DFT results

| Formula | Symmetry | System | Method | Remark | Result |
|---|---|---|---|---|---|
| M'-LuO₄Ta | P2/c | vacancy on the Lu sublattice (V_Lu) | r²SCAN with HSE06 band edges | further charges may be stable | (2−/3−) charge transition level above the VBM 1.57 eV; (2−/3−) charge transition level below the CBM 4.18 eV |
| monoclinic ZrO2 | P21/c | Ta on Zr's site next to a vacancy of Zr | HSE06 hybrid DFT | the host may rearrange around Ta_Zr–v_Zr(0) | (0/3−) charge transition level above the VBM 1.83 eV; (0/3−) charge transition level below the CBM 3.38 eV |
| O₉P₂Ti₂ | P1̄ | Si incorporated on the Ti sublattice (Si_Ti), lattice site 2i, frac. coords [0.14, 0.38, 0.31] | HSE06 hybrid DFT | - | (+/0) charge transition level above the VBM 0.67 eV; (+/0) charge transition level below the CBM 4.13 eV |
| Cd₃Mg₂S₄Te | I4̄m2 | interstitial H atom (Hᵢ) | r²SCAN+rVV10 with HSE06 band edges | - | (+/−) charge transition level above the VBM 1.08 eV; (+/−) charge transition level below the CBM 0.69 eV |
| BaN₂O₂Si₂ | Pbcn | vanadium incorporated on the Si sublattice | HSE06 hybrid DFT | - | (+/0) charge transition level above the VBM 2.04 eV; (+/0) charge transition level below the CBM 2.40 eV; (0/−) charge transition level above the VBM 3.26 eV; (0/−) charge transition level below the CBM 1.18 eV |
| BeCN2 | I-4m2 | N vacancy | DD-RSH-CAM | further charges may be stable | (+/2−) charge transition level above the VBM 4.50 eV; (+/2−) charge transition level below the CBM 1.96 eV; (2−/3−) charge transition level above the VBM 5.77 eV; (2−/3−) charge transition level below the CBM 0.69 eV |
| MgO₂Zn | Pmc2₁ | Cl incorporated on the O sublattice (Cl_O), Wyck. 2a, frac. coords. 0 0.16 0.62 | HSE06 hybrid DFT | - | (+/0) charge transition level above the VBM 3.77 eV; (+/0) charge transition level below the CBM 0.08 eV |
| Cd₂HgS₂Se | Cmc2₁ | F incorporated on the Se sublattice (F_Se) | HSE06 hybrid DFT | - | (+/0) charge transition level above the VBM 1.38 eV; (+/0) charge transition level below the CBM 0.01 eV |
| Cd₄Se₃Te | R3m | vacancy on the Te sublattice (V_Te) | r²SCAN+rVV10 with HSE06 band edges | further charges may be stable | (2+/0) charge transition level above the VBM 0.15 eV; (2+/0) charge transition level below the CBM 0.77 eV |
| O₁₇P₆Sr₂ | P2₁ | F incorporated on the O sublattice (F_O), Wyck. 2a, frac. coords. 0.23 0.98 0.04 | HSE06 hybrid DFT | - | (+/−) charge transition level above the VBM 4.33 eV; (+/−) charge transition level below the CBM 3.16 eV |
| C₃O₉Y₂ | I2₁3 | Co incorporated on the Y sublattice (Co_Y) | r²SCAN with HSE06 band edges | further charges may be stable | (3+/2+) charge transition level above the VBM 0.17 eV; (3+/2+) charge transition level below the CBM 7.56 eV; (2+/+) charge transition level above the VBM 0.85 eV; (2+/+) charge transition level below the CBM 6.88 eV; (+/0) charge transition level above the VBM 1.91 eV; (+/0) charge transition level below the CBM 5.82 eV |
| Ba2ZrS4 | I4/mmm | interstitial Ba | r²SCAN+rVV10 with HSE06 band edges | further charges may be stable; The perfect crystal gains by a distortion that a defect or a carrier set off in another calculation, so it is probably unstable at 0 K, and these numbers are for the undistorted form | (2+/+) charge transition level above the VBM 1.34 eV; (2+/+) charge transition level below the CBM 0.01 eV; (+/0) charge transition level above the VBM 1.35 eV; (+/0) charge transition level below the CBM 0.00 eV |
| CdO₄Zn₃ | Pmn2₁ | F incorporated on the O sublattice (F_O), Wyck. 2a, frac. coords. 0 0.8 0.13 | r²SCAN with HSE06 band edges | further charges may be stable | (+/0) charge transition level above the VBM 1.96 eV; (+/0) charge transition level below the CBM 0.02 eV |
| GaAlP2 | R3m | P on Al's site | HSE06 hybrid DFT | - | (2+/+) charge transition level above the VBM 1.26 eV; (2+/+) charge transition level below the CBM 1.01 eV; (+/0) charge transition level above the VBM 1.39 eV; (+/0) charge transition level below the CBM 0.87 eV; (0/−) charge transition level above the VBM 2.19 eV; (0/−) charge transition level below the CBM 0.07 eV |
| AsK₂Mg₂P | P4mm | Co incorporated on the Mg sublattice (Co_Mg) | HSE06 hybrid DFT | - | (0/−) charge transition level above the VBM 1.80 eV; (0/−) charge transition level below the CBM 0.47 eV |
| Li2SnSe3 | Cc | Sn vacancy | r²SCAN+rVV10 with HSE06 band edges | - | (2+/+) charge transition level above the VBM 0.46 eV; (2+/+) charge transition level below the CBM 1.75 eV; (+/0) charge transition level above the VBM 0.92 eV; (+/0) charge transition level below the CBM 1.29 eV; (0/2−) charge transition level above the VBM 1.47 eV; (0/2−) charge transition level below the CBM 0.73 eV |